First-principles data

| compound | system | functional | on-site force constant of Ir along the softest direction [eV/Å²] | on-site IFC of Ir (intermediate axis) [eV/Å²] | on-site force constant of Ir along the stiffest direction [eV/Å²] |
|---|---|---|---|---|---|
| AlN (aluminum nitride) | Ir replacing Al, charge -1, 3 unpaired electrons | DFT-PBEsol | 7.7 | 7.7 | 12.7 |